DFT results

We ran PBEsol on migration of H atoms through the bulk aluminum lattice (remark: the same calculation in r2SCAN missed its lab check) and found that its activation energy including any defect formation is 0.17 eV.

When in-plane Ru diffusion at the Rh(111)/TiN(111) coincidence interface (N-terminated TiN) (surface cell ratio 16:13, misorientation 13.9°, ε1 = -0.4% and ε2 = -0.4% in TiN) is calculated with PBEsol (remark: the same calculation in r2SCAN missed its lab check; an idealized interface), the activation energy including any defect formation (along [-101]) is 2.44 eV and the activation energy including any defect formation (along [1-21]) is 2.44 eV.

When Mo diffusion along the coincidence interface of Ru(0001) with β-Si3N4(0001) (surface cell ratio 25:3, misorientation 30°, ε1 = 2.6% and ε2 = 2.6% in Si3N4) is calculated with RPBE (remark: the same calculation in r2SCAN missed its lab check; an idealized interface), the activation energy including any defect formation (along [2-1-10]) is 3.49 eV, the activation energy including any defect formation (along [01-10]) is 3.49 eV, the activation energy in the easiest direction minus the bulk's is -1.41 eV and the activation energy in the easiest direction minus the bulk's, plus the segregation energy is -1.88 eV.

We ran RPBE on Cr diffusion in bulk hcp Ru (remark: the same calculation in r2SCAN missed its lab check) and found that its activation energy including any defect formation is 4.59 eV.

We ran r²SCAN on N diffusion along the Σ19 (116)[1-10] symmetric tilt grain boundary in bcc Mo (remark: this method missed its lab check) and found that its activation energy including any defect formation (along [1-10]) is 0.79 eV, its activation energy including any defect formation (along [33-1]) is 2.50 eV, its activation energy in the easiest direction minus the bulk's is 0.00 eV and its activation energy in the easiest direction minus the bulk's, plus the segregation energy is -2.08 eV.

When in-plane Pd diffusion at the Cu(111)/TiN(111) coincidence interface (N-terminated TiN) (surface cell ratio 4:3, misorientation 30°, ε1 = -2.4% and ε2 = -2.4% in TiN) is calculated with RPBE (remark: the same calculation in r2SCAN missed its lab check; an idealized interface), the activation energy including any defect formation (along [-101]) is 0.91 eV, the activation energy including any defect formation (along [1-21]) is 0.91 eV, the activation energy in the easiest direction minus the bulk's is -0.91 eV and the activation energy in the easiest direction minus the bulk's, plus the segregation energy is -0.94 eV.

We ran PBEsol on Ti diffusion along the coincidence interface of Mo(110) with Si-terminated 3C-SiC(111) (surface cell ratio 6:5, misorientation 19.5°, ε1 = 2.3% and ε2 = 0.2% in SiC) (remark: the same calculation in r2SCAN missed its lab check; an idealized interface; may depend on the cell's width) and found that its activation energy including any defect formation (along [-111]) is 3.03 eV, its activation energy including any defect formation (along [1-12]) is 3.03 eV, its activation energy in the easiest direction minus the bulk's is -1.35 eV and its activation energy in the easiest direction minus the bulk's, plus the segregation energy is -1.47 eV.

We ran PBEsol on Mn grain-boundary diffusion in fcc Cu along the Σ5 (310)[001] symmetric tilt boundary (remark: the same calculation in r2SCAN missed its lab check) and found that its activation energy including any defect formation (along [001]) is 1.36 eV, its activation energy including any defect formation (along [1-30]) is 1.47 eV, its activation energy in the easiest direction minus the bulk's is -0.67 eV and its activation energy in the easiest direction minus the bulk's, plus the segregation energy is -1.06 eV.

We ran PBEsol on Zr diffusion along the coincidence interface of Ir(111) with O-terminated α-quartz SiO2(0001) (matched at 13:4 surface cells, rotated by 13.9°, SiO2 strained by -0.4% and -0.4%) (remark: the same calculation in r2SCAN missed its lab check; an idealized interface; metastable, as the host can rebuild around the defect; the defect probably lies lower away from the interface; may depend on the cell's width) and found that its activation energy including any defect formation (along [-101]) is 2.27 eV, its activation energy including any defect formation (along [1-21]) is 2.27 eV, its activation energy in the easiest direction minus the bulk's is -2.19 eV and its activation energy in the easiest direction minus the bulk's, plus the segregation energy is -5.73 eV.

When diffusion of O within the plane of the Σ3 (111)/[1-10] symmetric tilt GB of FCC Ir is calculated with RPBE (remark: the same calculation in r2SCAN missed its lab check), the activation energy including any defect formation (along [1-10]) is 2.56 eV, the activation energy including any defect formation (along [11-2]) is 2.56 eV, the activation energy in the easiest direction minus the bulk's is -0.07 eV and the activation energy in the easiest direction minus the bulk's, plus the segregation energy is -0.22 eV.

We ran r²SCAN on carbon interfacial diffusion at the coincidence-lattice interface of Cu(111) against W(110) (domain matching at 10:8 surface unit cells, 5.3° twist, W carrying strains of -0.3% and -2.3%) (remark: this method missed its lab check; an idealized interface) and found that its activation energy including any defect formation (along [-101]) is 1.33 eV, its activation energy including any defect formation (along [1-21]) is 1.26 eV, its activation energy in the easiest direction minus the bulk's is 0.10 eV and its activation energy in the easiest direction minus the bulk's, plus the segregation energy is -1.81 eV.

When migration of Al atoms through the bulk rhodium lattice is calculated with PBEsol (remark: the same calculation in r2SCAN missed its lab check), the activation energy including any defect formation is 3.81 eV.